DFT results

| compound | space group | method | mean distance between the mercury site and the 7 closest atoms [Å] |
|---|---|---|---|
| monoclinic ordered SrMgZn0.5Hg1.5Si2 | Cm, no. 8 | DFT-r2SCAN | 2.852 |
| monoclinic La8Hg2Ag | C2/m, no. 12 | DFT-r2SCAN | 3.274 |